- F-43m SiGe(110) on C2/m Sb2AsS2(20-1): r²SCAN+rVV10 work of separation 0.75 J/m², shortest distance across 2.16 Å, interface dipole 0.47 eV
- Fm-3m InTe(100) on I4/mmm TaNi2(001): r²SCAN+rVV10 work of separation 2.38 J/m², shortest distance across 2.59 Å, contact potential -0.66 eV